First-principles data

r2SCAN gives a germanium-for-phosphorus substitution in rock-salt InP (1-in-16 replacement) a substitution energy E$_{sub}$ of 0.9 eV. HSE12+SOC predicts that a sheet of NbTiSe [P4/nmm, tetragonal] (1 layer thick) has a density of electronic states g(E) within roughly 0.2 eV on either side of the Fermi level of 0.397 states/eV per atom. HISS predicts that the Sn$_{2}$Pd$_{5}$(010) surface [Ibam, orthorhombic] (film thickness 12.5 Å) (remark: doubtful: it includes the strain energy of another functional's geometry) has a specific surface energy of 1.4 J m⁻². r2SCAN+rVV10 predicts that a neutral Mo vacancy (next to 6 Se) in Mo2Se3Te [R3m] (24-atom cell) (remark: doubtful: the moment doesn't fit the electron count, so bands are partly filled on this k-mesh) has a total spin magnetic moment of the cell of 1.884 μB and a maximum local spin moment of 0.348 μB. r2SCAN predicts that NiPt$_{5}$Ge$_{4}$ [Amm2, orthorhombic] has a density of electronic states g(E) within roughly 0.2 eV on either side of the Fermi level of 0.402 states/eV per atom. PBEsol gives the ordered Hf$_{0.5}$Ti$_{1.5}$Mn(101) surface [P4/mmm, tetragonal] (film thickness 8.6 Å) a density of electronic states g(E) within roughly 0.2 eV on either side of the Fermi level of 1.009 states/eV per atom, a spin polarization near E$_{F}$ of -17.43 % and a maximum local spin moment of 2.838 μB. PBEsol predicts that BaYTe₂H [P4/mmm, no. 123] has an atomic volume of 30 Å^3/atom. r2SCAN+SOC gives the Zr$_{4}$NS(110) surface [I4$_{1}$md, tetragonal] (film thickness 8.4 Å) a density of electronic states g(E) within roughly 0.2 eV on either side of the Fermi level of 0.893 states/eV per atom. PBEsol predicts that BiGa$_{3}$ [P4mm, tetragonal] has an a-axis length of 4.016 Å and a c-axis length of 5.421 Å. r2SCAN predicts that Ga$_{6}$InAs$_{4}$Sb$_{3}$ [P1, triclinic] has a calculated HOMO-LUMO gap of 0.063 eV. HSE06 gives the Ga$_{2}$InN$_{2}$As(11-20) surface [P3m1, trigonal] (film thickness 5.3 Å) (remark: doubtful: it includes the strain energy of another functional's geometry) a specific surface energy of 0.7 J m⁻². optB86b-vdW predicts that the W$_{2}$NbGe$_{2}$Si$_{4}$(110) surface [I4mm, tetragonal] (film thickness 9.2 Å) has a calculated E$_{g}$ of 0.0 eV.